Pt(001)/Ca-terminated CaSnO₃(010) stack
functional: r²SCAN+rVV10
interface spacing: 2.41 angstrom

Ir(001)/NaTaO₃(010) stack
functional: r²SCAN+rVV10
interface spacing: 2.49 angstrom

W(110)/SrHfO₃(001) stack
functional: r²SCAN+rVV10
interface spacing: 1.45 angstrom

Ni(001)/baddeleyite-type ZrO₂(1̄11) stack
functional: r²SCAN+rVV10
interface spacing: 1.48 angstrom

Ag(001)/Zr-terminated SrZrO₃(010) stack
functional: r²SCAN+rVV10
interface spacing: 2.30 angstrom

Re(0001) on SrMoO4(112) (scheelite structure)
functional: r²SCAN+rVV10
interface spacing: 1.28 angstrom

Ta(110)/YF₃(001) stack
functional: r²SCAN+rVV10
interface spacing: 2.16 angstrom

Ir(001)/polar orthorhombic hafnia-type HfO₂(100) stack
functional: r²SCAN+rVV10
interface spacing: 1.53 angstrom

W(110)/tetragonal zirconia-type ZrO₂(101) stack
functional: r²SCAN+rVV10
interface spacing: 1.52 angstrom

Pt3Sn(111) on LiYF4(101) (scheelite structure)
functional: r²SCAN+rVV10
interface spacing: 2.22 angstrom

Ir(001)/SrSnO₃(001) stack
functional: r²SCAN+rVV10
interface spacing: 1.49 angstrom

Ta(110)/baddeleyite-type HfO₂(1̄11) stack
functional: r²SCAN+rVV10
interface spacing: 1.50 angstrom

Ru(0001) on Ca-ended CaSnO3(010) (orthorhombic perovskite structure)
functional: r²SCAN+rVV10
interface spacing: 2.37 angstrom

Zr(0001)/YF₃(001) stack
functional: r²SCAN+rVV10
interface spacing: 1.83 angstrom

Rh(001)/BeAl₂O₄(100) stack
functional: r²SCAN+rVV10
interface spacing: 1.79 angstrom

Ni(001) on MgCO3(10−14) (calcite structure)
functional: r²SCAN+rVV10
interface spacing: 2.17 angstrom

Fe(110)/ZrSiO₄(100) stack
functional: r²SCAN+rVV10
interface spacing: 1.77 angstrom

V(110)/LiF(110) stack
functional: r²SCAN+rVV10
interface spacing: 2.33 angstrom